Ir3Tm5 (space group No. 130) / r²SCAN / mean Bader charge (Tm) 1.45 e / mean Bader charge (Ir) -2.42 e
Co12Sr18O35 (space group No. 1) / r2SCAN+U / electron density of states mass 13 m_e / effective density of conduction states at 300 K 1.1e+21 per cm³ / distance to the next conduction band of its spin 0.04 eV / distance to the conduction bottom of the other spin 0.06 eV / hole mass 2.1 m_e / hole density of states mass 3.3 m_e
Sn4Hf5 (space group No. 193) / r²SCAN / mean Bader basin volume (Hf) 17.1 Å³ / mean Bader basin volume (Sn) 27.2 Å³
GaCaO2Br (space group No. 12) / HSE / calculated band gap 4.83 eV
AlIrVHf (space group No. 216) / r²SCAN / site moments (Hf) 0.10 μB / site moments (V) 2.42 μB / site moments (Ir) 0.04 μB
PdCs2ICl6 (space group No. 139) / r2SCAN+rVV10 / nearest neighbours (Pd–Cl) 2.34 Å / nearest neighbours (I–Cl) 2.61 Å / nearest neighbours (Cs–Cl) 3.78 Å
K2SrHgF8 (space group P2/m) / r²SCAN / nearest neighbours (Hg–F) 2.07 Å / nearest neighbours (Sr–F) 2.45 Å / nearest neighbours (K–F) 2.59 Å
full-Heusler SnMnPd2 / r²SCAN / reflectance (450 nm) 33 % / reflectance (550 nm) 36 % / reflectance (633 nm) 52 % / reflectance (650 nm) 55 %
Co20Ti3B6 (space group No. 225) / r²SCAN (remark: metallic, and in good metals electrons carry most of the heat) / bulk over shear modulus 1.97 / longitudinal sound speed 7.04 km/s / transverse sound speed 3.87 km/s / mean sound speed 4.32 km/s / Debye temperature 599 K / minimum lattice thermal conductivity 1.8 W/(m K)
PdCuAg2 (space group P4/mmm) / r²SCAN / permittivity at 633 nm (ε1) -9.2 / permittivity at 633 nm (ε2) 13
Ag3YbP2S8 (space group No. 15) / r²SCAN / nearest neighbours (P–S) 2.03 Å / nearest neighbours (Ag–S) 2.54 Å / nearest neighbours (Yb–S) 2.78 Å
YCrB4-type AlTmB4 / r²SCAN / width of hyperbolic range 0.06 eV / mean interband ε2 from 800 to 2500 nm 31
Mo2WTe4Se2 (space group No. 156) / r2SCAN+rVV10 / electrons per atom (filled shells, W 5d) 5.2 / band centre from the valence band top (filled shells, W 5d) -2.43 eV / electrons per atom (filled shells, Mo 4d) 5.3 / band centre from the valence band top (filled shells, Mo 4d) -2.81 eV / electrons per atom (filled shells, Te 5s) 1.8 / band centre from the valence band top (filled shells, Te 5s) -11.39 eV
PbK6Br8 (space group No. 148) / r2SCAN+rVV10 / energy above hull 32 meV/atom / cohesive energy 3.13 eV/atom / density 3.46 g/cm³ / formation energy with spin-orbit coupling -1.748 eV/atom
NpRbS2 (space group No. 166) / r2SCAN+rVV10 / electron mass (in the ab plane) 0.38 m_e / electron mass (along c) 0.70 m_e
CeI3O9 (space group No. 14) / r²SCAN / gap slope with pressure -70.2 meV/GPa / calculated gap slope with log volume 2.40 eV / calculated least direct gap slope with log volume 2.39 eV / log moment slope with log volume 0.03 / hydrostatic bulk modulus 34.2 GPa